Simulation summary

Within ωB97M-V/SMD//B3LYP-D4, the third intermediate in the aqueous cleavage of the Si-N bond of Si(NH2)F2-N(SiH3)2 (a cluster model of silicon nitride) by two HF (3 further explicit waters, etchant at 1 mol/L, its parts already together, associative path; at this point: adduct) is found to have a WBI of the Si–N bond to the leaving group of 0.47, an intrinsic atomic orbital partial charge on the central silicon atom of 1.94 e and an intrinsic atomic orbital (IAO) charge of the departing nitrogen of -1.08 e. Within LDA on r2SCAN+rVV10 geometries, a short-circuited Ru(0001)/Hf0.5Zr0.5O2(111)/Ru(0001) capacitor with a polar Pca2_1 film (6 cation planes thick, ordered alloy, hcp Ru strained to fit the film, abrupt single-domain model, polarization counted from cubic fluorite, with Sn in place of all the outermost cations at its top interface, polarized toward the top interface) (remark: not checked against measurements) is found to have a Δ(E_CBM − EF) at the top interface relative to the stoichiometric termination of 0.18 eV. Within TASK on r2SCAN geometries, GaSb (F-43m) with Cd on 1.56% of the Ga sites (2.7×10²⁰ cm⁻³) (periodic array of neutral dopants, at the undoped r2SCAN+rVV10 lattice, no spin-orbit coupling) (remark: not checked against measurements) is found to have a band velocity renormalization v/v_undoped at the Fermi surface (corrected for Brillouin-zone folding) of 0.97, a band-unfolding weight on the Fermi surface of 92 %, a Cd contribution to the band at the Fermi level of 1.5 % and a projected weight of the undoped band on the atom to be replaced, at the Fermi surface of 0.3 %. Within rev-vdW-DF2, CH3CCHC(CH2)O adsorbed on the NiSi (010) facet terminated by nickel and silicon (b axis shortest, c axis longest) is found to have a net Bader charge of the adsorbate of -1.92 e, an adsorption-induced work function change at a coverage of one adsorbate per 1.16 nm² of -0.67 eV and a highest-frequency harmonic mode of the adsorbate of 3036 cm⁻¹. Within r²SCAN, an In atom (bonded to 4 O and 1 H; to 4 O without the defect; 2.03 Å from the defect) at an O vacancy holding one H (charge -1; as H on metal; the missing O was bonded to 2 In and 2 Zn; nearest metals In at 1.7 Å, In at 2.1 Å, Zn at 2.3 Å, Zn at 2.3 Å and In at 3.2 Å) in a-InGaZnO (In:Ga:Zn = 4:2:3) (remark: such values missed their lab check, which had only other elements; a learned potential made the glass; metals trap two of the electrons, and in HSE06 such forms are almost never as stable as charge +1) is found to have a ¹¹⁵In NQCC (C_Q) of -341 MHz and a η (EFG) of 0.42. Vacancy-mediated migration of Re in hexagonal niobium diboride (P6/mmm, hexagonal) (on Nb's site, paired with a vacancy of Nb) was studied in r²SCAN, where its net Bader charge of the Re atom in the transition state equals 0.27 e, its local magnetic moment on Re in the transition state equals 0 Bohr magnetons, its relaxation volume at the saddle point equals 2.0 Å3, its shortest Re–B separation in the transition-state geometry equals 2.18 Å and its shortest Re–Nb separation in the transition-state geometry equals 2.59 Å. Within BEEF-vdW on rev-vdW-DF2 geometries, an ordered monolayer of the phosphonic acid C6H2F5O3P (R-PO(OH)2 → RPO3H* + ½ H2, R = pentafluorophenyl) on bare W(110) (2.83 molecules per nm², 1 per cell) (remark: not checked against measurements) is found to have a grafting energy per molecule from the vapour onto the ungrafted surface (favourable when negative) of -2.32 eV and a Φ_bare of 5.07 eV. Within r2SCAN+rVV10, the reaction Si-Si + H2S → Si-SH + H-Si of one molecule with one Si-Si bond in hydrogenated amorphous silicon, with 10% H (modelled as H12Si108) (at one 2.45 Å bond picked for a low product, with the attacked Si bonded to 1 H and 3 Si, and the leaving Si to 4 Si at angles of 109°, 119° and 122° to the bond, in the product) (remark: a learned potential made the glass) is found to have a distance between the attacked and leaving Si atoms of 3.95 Å, a distance from the molecule-derived S to the attacked Si site of 2.17 Å, a d(S_molecule–H_transferred) of 4.72 Å and a r(leaving Si···transferred H) of 1.49 Å. The band of the rock of CH3 bonded to C (mixed with the skeletal bend at C bonded to three C and O; skeletal bend at Hf bonded to two Cl and three O; the 5th highest in wavenumber of 5 such; one mode per cell) at the reacting site after the step O-HfCl3* + tBuOH → O-HfCl2(OtBu)* + HCl (earlier: HfCl4 binds at O-H and loses Cl as HCl) on α-cristobalite SiO2(101) slab bearing 4.9 single silanols (≡Si-OH) per square nanometer of surface (1.6 nm² cell) was studied in GGA-PBEsol (remark: not checked against measurements; the product may have lower forms), where its IR intensity per cell with the field normal to the surface equals 2.0 km/mol. Within one-shot HSE06 on r2SCAN+rVV10 orbitals and geometries, an antipolar o-Hf0.5Zr0.5O2 (001) film (Pbca, freestanding, 6 cation layers thick) (indexed on a 10.0 × 5.2 × 5.1 Å cell, Hf and Zr in alternate planes, bare, doped with 1 La for Hf and 1 interstitial H per 53 Å² cell, dopants in the outermost cation layer) (remark: the same calculation in r2SCAN+rVV10 missed its lab check; includes a lasting rearrangement of the host; includes a rearrangement of a face with the dopants in the middle) is found to have an E_seg vs. slab center (negative favors segregation) of -2.814 eV per La. Within RPBE at r2SCAN's lattice, B on Ga's site next to Te on As's site in zinc-blende GaAs (F-43m) (charge +1, C3v symmetry) is found to have a mean bond length d_B–As from the defect B to its 3 nearest As atoms (64-atom host supercell, 1×1×1 k-mesh) of 2.138 Å. a 4-atom Cu cluster on Si(100)-(2×1):Cl with one Cl on each dimer atom (lowest form found, unreacted with the surface) was studied in HSE06+D3(BJ)//r2SCAN+rVV10 (remark: the same calculation in r2SCAN+rVV10 missed its lab check; an atom lies within the surface; rests on an intact structure that is metastable against reacting with the surface), where its fragmentation energy into adsorbed clusters of 2 and 2 atoms equals 0.86 eV. the reactant complex of the gas-phase protolysis MoO2(OH)Br + H2O → MoO2(OH)2 + HBr (singlet) was studied in ωB97X-D3(BJ), where its entropy with respect to the infinitely separated reactants (298 K, 1 bar) equals -139.2 J/(mol K) and its sum of Hirshfeld charges on the atoms of the first reactant equals -0.12 e. cubic zinc-blende GaN with 25% of the cations substituted by Be and 25% by Ge (stress-free, one quasi-random Ga24Be12Ge12N48 cell) was studied in r²SCAN (remark: not checked against measurements), where its a equals 4.359 Å. Within r2SCAN+rVV10, one Ar atom in amorphous SiOₓ with x = 1.5 (modelled as Si44O66) (at one cell's bottleneck, in a ring of 10 Si and 9 O atoms, centred 2.53 Å from the nearest atom of the undisturbed glass, closest contact Ar to O 2.73 Å) (remark: not checked against measurements; the glass is a bond-switching model) is found to have an energy barrier for permeation from the gas phase to the highest saddle point on the most favourable path through the glass of 0.28 eV, a percolation barrier for diffusion through the glass, measured from the deepest site of 0.52 eV and a change in the permeation barrier due to zero-point motion of 0.02 eV. a single zinc adatom at an A-type step, with its square microfacet, on Pd(111) was studied in transition-state theory on RPBE with PBEsol's prefactor (remark: the same calculation in r2SCAN+rVV10 missed its lab check on barriers; the slab's magnetism may be an artefact; the prefactor is assumed, and may be tenfold off), where its frequency per pathway of exchange descent at the step edge at 25 °C equals 2.1e+06 s⁻¹, its frequency per pathway of exchange descent at the step edge at 100 °C equals 3.4e+07 s⁻¹, its frequency per pathway of exchange descent at the step edge at 250 °C equals 8.1e+08 s⁻¹ and its frequency per pathway of exchange descent at the step edge at 400 °C equals 4.7e+09 s⁻¹.